1. Pb3Sn2S5 (space group C2/m), neutral S interstitial, 30-atom cell, from the pure elements: DFT-LDA (remark: doubtful: it includes the strain energy of another functional's geometry) defect formation energy 0.54 eV
2. monoclinic arsenic triselenide (As₂Se₃) (space group P2₁/c, no. 14), freestanding sheet, 1L nanosheet: HSE06@PBE calculated band gap 2.19 eV; vs expt.: bulk As2Se3 (P21/c): band gap 2.1 eV (crystalline)
3. 6H-cadmium iodide (space group P3̄m1, no. 164), freestanding sheet, 4L: r2SCAN+D3(BJ) calculated band gap 2.63 eV; vs expt.: bulk CdI2 (phase not stated): band gap 3.48 eV
4. layered lithium cobalt oxide, V_Li×, calculated in a cell of 28 atoms: vdW-DF-C09 net spin moment of the cell 0.985 μB, largest spin moment on one atom 0.124 μB